Formula; Symmetry; System; Method; Remark; Result; experiment
Ba2AgNiSb2; P-6m2; -; MACE-MPA-0 (machine-learned potential); -; lowest optical phonon frequency at Γ (imaginary shown as negative) 55.36 1/cm; -
C10H10O2S2; C2/c, #15; +1.5% biaxial strain parallel to (010); rVV10; -; "E_strained − E_unstrained 0.449 meV/atom; average in-plane stress (σ_xx + σ_yy)/2 (tensile > 0) 0.430 GPa"; -
GaPbIO6; P312, #149; -; QSGW; -; theoretical band gap 4.74 eV; -
LaLuP2; R-3m; P2/m order with 50% unlike pairs; MACE-MPA-0 (machine-learned potential); -; volume 24.1 Å³ per atom; -
NiCo2CuSn4; C2/m, #12; -; r2SCAN; -; "density 8.633 g/cm3; mean NN distance 2.553 Å; cell length a 12.24 Å; length of lattice vector b 3.950 Å; lattice parameter c 6.825 Å; angle β between the conventional lattice vectors a and c 123.5 degrees"; -
KAuSe2O8; P-1, #2; -; MACE-MPA-0 (machine-learned potential); -; "Voigt–Reuss–Hill shear modulus 7.39 GPa; Hill Young's modulus E_H 18.79 GPa; Poisson's ratio from the Hill-averaged bulk and shear moduli 0.271; longitudinal wave speed c_L in a polycrystal 2.524 km s⁻¹; S-wave velocity of the polycrystalline material 1.414 km s⁻¹; elastic Debye temperature θ_D 173.9 K"; -
NbMoS4; R3m, #160; pressurized to 4.5 GPa; r2SCAN+D3(BJ); -; volume 17.1 Å³ per atom; -
W2P3; C2/m, #12; -; r2SCAN+rVV10; -; theoretical band gap 0.00 eV; -
C8H12S4; P-1, #2; pressurized to 1 GPa; rVV10; doubtful; CBM effective mass 2.08 m_0; -
Ir4Al5; P-1; -; r2SCAN; -; volume 14.4 Å³ per atom; -
L12 MnPt3; Pm-3m; spins parallel; r2SCAN+SOC; -; total magnetic moment per atom 1.14 μB/atom; MnPt3 (Cu3Au type, Pm-3m): saturation moment per atom 1.03 μB (77 K)
MgZrO3; P4mm, #99; -; SevenNet-0 (machine-learned potential); -; volume 14.7 Å³ per atom; -
Sr2CuO3; Immm, #71; under biaxial strain of +3% in the (100) plane, other dimensions fixed; PBEsol+DMFT; -; "maximum long-time d-shell magnetic moment in the paramagnetic phase 0.123 Bohr magnetons; instantaneous d-shell moment (maximum over sites) 0.742 Bohr magnetons; QP mass enhancement 1.494"; -
La4In5O13; Pbam, #55; -; SevenNet-0 (machine-learned potential); without LO-TO splitting; highest phonon wavenumber at q = 0 (without LO–TO splitting) 505 1/cm; -
Te; Pm-3m, #221; -; WC; -; "electronic density of states near the Fermi level (within about 0.2 eV) 0.572 states/eV per atom; average electron speed at the Fermi level 15.54 10⁵ m/s"; -
ZrCdAl2; P4/mmm, #123; -; MACE-MPA-0 (machine-learned potential); -; formation energy per atom -0.35 eV atom⁻¹; -